## O3-type NaCrS2 (R-3m)
DFT (PBEsol) results
largest spin moment on one atom: 2.889 μB
measured: ordered moment 2.48 μB (for Cr, powder neutron diffraction)